Computed values

Q: What does B2GP-PLYP-D3(BJ)//ωB97X-D3(BJ) give for the gas-phase ion-pair formation e⁻ + MoBr(CO)2 → Mo(CO)2⁺ + Br⁻ + e⁻ (remark: not checked against measurements; a ground state's spin is unsure)?
A: The thermochemical threshold energy at 0 K is 7.52 eV.

Q: What does PBE0-D3(BJ)//ωB97X-D3(BJ) give for the gas-phase ion-pair dissociation e⁻ + TeO$_2$Cl → TeOCl⁺ + O⁻ + e⁻ (remark: not checked against measurements)?
A: The thermochemical threshold energy at 0 K is 10.18 eV.

Q: What does B2GP-PLYP-D3(BJ)//ωB97X-D3(BJ) give for the gas-phase ion-pair formation e⁻ + SnMe3(OMe) → SnMe2(OMe)⁺ + CH3⁻ + e⁻ (remark: not checked against measurements)?
A: The thermochemical threshold energy at 0 K is 9.39 eV.

Task: estimate the ωB97M-V//ωB97X-D3(BJ) result for the gas-phase dissociative electron attachment e⁻ + Rh(allyl)(CO)3 → Rh(CO)3 + allyl⁻ (remark: not checked against measurements).
Answer: thermochemical threshold energy at 0 K 1.82 eV

Task: estimate the r²SCAN-D4//ωB97X-D3(BJ) result for the electron-induced cleavage of a free HfCl(NH$_2$)$_2$ molecule into neutral HfCl(NH$_2$), the NH$_2$⁺ fragment ion and 2 outgoing electrons (remark: not checked against measurements; the spin-orbit correction may lower a closed shell slightly too much).
Answer: thermochemical threshold energy at 0 K 15.66 eV

Q: What does B2GP-PLYP-D3(BJ)//ωB97X-D3(BJ) give for the gas-phase dissociative electron attachment e⁻ + Si(nPr)(OMe)2 → Si(OMe)2 + nPr⁻ (remark: not checked against measurements)?
A: The thermochemical threshold energy at 0 K is 1.67 eV.

Q: What does PBE0-D3(BJ)//ωB97X-D3(BJ) give for the gas-phase dissociative electron attachment e⁻ + GaCl2(SMe) → GaCl(SMe)⁻ + Cl (remark: not checked against measurements)?
A: The thermochemical threshold energy at 0 K is 1.68 eV.

Task: estimate the PBE0-D3(BJ)//ωB97X-D3(BJ) result for the gas-phase DEA reaction CoO$_2$ + e⁻ → CoO⁻ + O (remark: not checked against measurements; a ground state's spin is unsure).
Answer: thermochemical threshold energy at 0 K 1.93 eV

Q: What does r²SCAN-D4//ωB97X-D3(BJ) give for the gas-phase dissociative ionization e⁻ + NiHI → NiH + I⁺ + 2 e⁻ (remark: not checked against measurements; includes a large, rough spin-orbit shift; an electronic state is unsure)?
A: The thermochemical threshold energy at 0 K is 12.97 eV.

Task: estimate the r²SCAN-D4//ωB97X-D3(BJ) result for the gas-phase dissociative ionization e⁻ + CH2(SiMe3)2 → (CH3)3SiCH2Si(CH2)(CH3)2⁺ (rearranged) + H + 2 e⁻ (parent molecule: bis(trimethylsilyl)methane) (remark: not checked against measurements).
Answer: thermochemical threshold energy at 0 K 10.01 eV

Task: estimate the ωB97M-V//ωB97X-D3(BJ) result for the gas-phase ion-pair dissociation e⁻ + MoOS → MoS⁺ + O⁻ + e⁻ (remark: not checked against measurements).
Answer: thermochemical threshold energy at 0 K 12.04 eV

Task: estimate the r²SCAN-D4//ωB97X-D3(BJ) result for O⁺ fragment ion production via e⁻ + WO$_2$I → WOI + O⁺ + 2e⁻ in the gas phase (remark: not checked against measurements).
Answer: thermochemical threshold energy at 0 K 21.01 eV

Q: What does CCSD(T)//ωB97X-D3(BJ) give for the gas-phase ion-pair dissociation e⁻ + SbBr$_2$ → SbBr⁺ + Br⁻ + e⁻ (remark: not checked against measurements)?
A: The thermochemical threshold energy at 0 K is 7.54 eV.

Task: estimate the B2GP-PLYP-D3(BJ)//ωB97X-D3(BJ) result for dissociative electron attachment to gas-phase Ir(N$_2$) giving Ir⁻ + N$_2$ (remark: not checked against measurements).
Answer: thermochemical threshold energy at 0 K -0.41 eV

Q: What does ωB97M-V//ωB97X-D3(BJ) give for Cl⁺ fragment ion production via e⁻ + BHCl → BH + Cl⁺ + 2e⁻ in the gas phase (remark: not checked against measurements)?
A: The thermochemical threshold energy at 0 K is 17.38 eV.

Q: What does r²SCAN-D4//ωB97X-D3(BJ) give for the gas-phase DEA reaction GaFCl$_2$ + e⁻ → GaFCl⁻ + Cl (remark: not checked against measurements)?
A: The thermochemical threshold energy at 0 K is 1.20 eV.

Q: What does CCSD(T)//ωB97X-D3(BJ) give for Cl⁻ production by DEA to gas-phase IrCl2(NH2) with IrCl(NH2) as the neutral fragment (remark: not checked against measurements; includes a large, rough spin-orbit shift; a ground state's spin is unsure; spin-contaminated)?
A: The thermochemical threshold energy at 0 K is -0.39 eV.

Q: What does B2GP-PLYP-D3(BJ)//ωB97X-D3(BJ) give for the gas-phase ion-pair dissociation e⁻ + CH$_2$I$_2$ → CH$_2$I⁺ + I⁻ + e⁻ (remark: not checked against measurements)?
A: The thermochemical threshold energy at 0 K is 7.51 eV.

Task: estimate the PBE0-D3(BJ)//ωB97X-D3(BJ) result for dissociative electron capture by gaseous WH$_2$Cl to give WH$_2$ + Cl⁻ (remark: not checked against measurements).
Answer: thermochemical threshold energy at 0 K 0.90 eV

Task: estimate the ωB97M-V//ωB97X-D3(BJ) result for ion-pair production in the gas phase (e + SiFI2 → SiI2⁺ + F⁻ + e) (remark: not checked against measurements).
Answer: thermochemical threshold energy at 0 K 10.02 eV

Q: What does r²SCAN-D4//ωB97X-D3(BJ) give for the gas-phase dissociative electron attachment e⁻ + BCl2(SMe) → BCl2 + SMe⁻ (remark: not checked against measurements)?
A: The thermochemical threshold energy at 0 K is 2.52 eV.

Q: What does PBE0-D3(BJ)//ωB97X-D3(BJ) give for the gas-phase ion-pair formation e⁻ + MoO2Cl2(NMe3) → MoO2Cl2⁻ + NMe3⁺ + e⁻ (remark: not checked against measurements)?
A: The thermochemical threshold energy at 0 K is 5.82 eV.

Task: estimate the PBE0-D3(BJ)//ωB97X-D3(BJ) result for dissociative electron attachment to gas-phase IrF$_2$(NH$_2$) producing IrF$_2$⁻ and NH$_2$ (remark: not checked against measurements).
Answer: thermochemical threshold energy at 0 K 0.09 eV

Q: What does B2GP-PLYP-D3(BJ)//ωB97X-D3(BJ) give for As⁺ production in the gas phase through e⁻ + AsF → As⁺ + F + 2e⁻ (remark: not checked against measurements; an atom's spin-orbit lowering may be too small)?
A: The thermochemical threshold energy at 0 K is 13.85 eV.

Task: estimate the ωB97M-V//ωB97X-D3(BJ) result for the gas-phase dissociative ionization e⁻ + GaMe2Cl → GaMe2 + Cl⁺ + 2 e⁻ (remark: not checked against measurements).
Answer: thermochemical threshold energy at 0 K 17.70 eV

Task: estimate the ωB97M-V//ωB97X-D3(BJ) result for the gas-phase dissociative ionization e⁻ + PCl2(NEtMe) → PCl(NEtMe)⁺ + Cl + 2 e⁻ (remark: not checked against measurements).
Answer: thermochemical threshold energy at 0 K 10.02 eV

Q: What does B2GP-PLYP-D3(BJ)//ωB97X-D3(BJ) give for the gas-phase dissociative electron attachment e⁻ + GeCl3(NMe2) → GeCl3 + NMe2⁻ (remark: not checked against measurements)?
A: The thermochemical threshold energy at 0 K is 2.69 eV.

Task: estimate the PBE0-D3(BJ)//ωB97X-D3(BJ) result for the gas-phase dissociative ionization e⁻ + NiF(dmap) → NiF + dmap⁺ (rearranged) + 2 e⁻ (dmap: 1-dimethylamino-2-propoxo) (remark: not checked against measurements).
Answer: thermochemical threshold energy at 0 K 9.51 eV

Task: estimate the ωB97M-V//ωB97X-D3(BJ) result for the dissociative (e,2e) ionization of gas-phase Rh(PH$_3$) to PH$_3$⁺ and neutral Rh (remark: not checked against measurements; a ground state's spin is unsure; an atom's spin-orbit lowering may be too small).
Answer: thermochemical threshold energy at 0 K 11.75 eV

Q: What does ωB97M-V//ωB97X-D3(BJ) give for the SnCl⁺ + OH + 2e⁻ channel in electron ionization of gas-phase SnCl(OH) (remark: not checked against measurements)?
A: The thermochemical threshold energy at 0 K is 11.13 eV.

Q: What does CCSD(T)//ωB97X-D3(BJ) give for the gas-phase dissociative ionization e⁻ + SeH(OiPr) → Se(OiPr)⁺ + H + 2 e⁻ (remark: not checked against measurements)?
A: The thermochemical threshold energy at 0 K is 11.36 eV.

Task: estimate the B2GP-PLYP-D3(BJ)//ωB97X-D3(BJ) result for dissociative electron capture by gaseous Co(O)H to give CoH + O⁻ (remark: not checked against measurements; spin-contaminated; an electronic state is unsure).
Answer: thermochemical threshold energy at 0 K 3.25 eV